{"compound": "the reactant complex of the gas-phase ligand exchange ScCp2Cl + Al(CH3)3 → Sc(CH3)CpCl + Al(CH3)2Cp", "system": "singlet", "method": "PBE0-D3(BJ)//ωB97X-D3(BJ)", "remark": "not checked against measurements", "H_rel (298 K, separated reactants as zero) [kJ/mol]": -113.0}
{"compound": "Si(100)(2×1) with 0.5 ML OH and 0.5 ML H paired on each dimer, with OH confined to one side of the row", "system": "surface Si atom (bonded to H, O and 2 Si; 1.4 Å below the adsorbate-free surface's top heavy atom; one of 2 alike) beside reacted GeCl4 (split into Cl3Ge (on Si) and Cl (on Si)), areal coverage of 0.85 per square nanometer", "method": "r2SCAN on r2SCAN+rVV10 geometries", "remark": "the surface is metastable, as it has a lower form; includes a rearrangement of the slab; other products may be lower", "Si Bader charge (ground state) [e]": 1.60, "net Bader charge of the core-ionized silicon atom, core-hole charge included [e]": 0.49}
{"compound": "SiHI2 adsorbed on Ni/Si-terminated NiSi(111) precovered with 5.2 I per nm²", "system": "1.16 nm² cell", "method": "RPBE//rev-vdW-DF2", "remark": "the same calculation in rev-vdW-DF2 missed its lab check on clean surfaces; the layer rearranges into a higher form than its reference, and a lower one may exist; an adsorbed state may be short-lived", "ΔE_form with HI, SiH4 and H2 gases as the energy reference [eV]": 0.16, "change in adsorption energy relative to the clean surface (positive = weaker binding) [eV]": 1.83}
{"compound": "Si substituting for C near the SiO2/4H-SiC interfaces on the (0001) and (000-1) faces, model 3", "system": "5.8 Å into the 4H-SiC from interface 2, the C face, (000-1), of 4H-SiC against SiO2, at a site bonded to 4 Si, Fermi level at the VBM of 4H-SiC, against Si and graphite", "method": "DFT (r2SCAN)", "remark": "one site in one model; not checked against measurements", "E_form(q = +2) [eV]": 4.75, "E_form(q = +1) [eV]": 4.45, "E_form(q = 0) [eV]": 4.55}